First-principles data

Q: What does rev-vdW-DF2 give for an Al2YN3(110) slab (space group Cmc2_1) (slab thickness = 15.0 Å) (remark: doubtful: it includes the strain energy of another functional's geometry)?
A: The surface energy σ is 1.83 J/m2.

Task: estimate the DFT-LDA result for a neutral selenium vacancy in ordered MoSSe0.5Te0.5 (space group P3m1) (24-site supercell).
Answer: net magnetic moment of the simulation cell (spin only) 0.001 μB and largest local magnetic moment (spin contribution) 0.000 μB

Task: estimate the HSE result for a 2D form of MoSeTe (space group Pm) (1 monolayer).
Answer: theoretical minimum direct band gap 1.852 eV

Q: What does optB88-vdW give for a Cu2NiPt(010) slab (space group C2/m) (slab thickness = 6.6 Å)?
A: The density of states N(E) averaged over approximately EF ± 0.2 eV is 0.944 states/eV per atom, the spin polarization around the Fermi energy is -24.88 % and the largest local magnetic moment (spin contribution) is 0.597 μB.

Q: What does PET-OMAD-S+D3(BJ) (machine-learned potential) give for an AlGaInAs3(010) slab (space group Cm) (slab thickness = 6.2 Å)?
A: The surface energy σ is 0.93 J/m2.

Task: estimate the HSE result for manganese at the lithium position in lithium hydride (space group I4/mmm) (-1% (001) epitaxial strain, dopant fraction 1/27) (remark: doubtful).
Answer: theoretical maximum gap around the Fermi energy 2.261 eV

Q: What does GGA-PBE give for an α-lithium aluminate(11-20) slab (slab thickness = 5.6 Å)?
A: The ionization potential (IP) is 5.88 eV.

Task: estimate the GGA-PBE result for a (100) thin film of calcium diazenide (thickness ≈ 9 Å, Ba substituted for the outermost Ca).
Answer: average distance from each atom to its closest neighbor 1.612 Å, thickness d from the bottommost to the topmost atom 7.586 Å and nearest-neighbor distance between a substituted site and the rest of the film 2.391 Å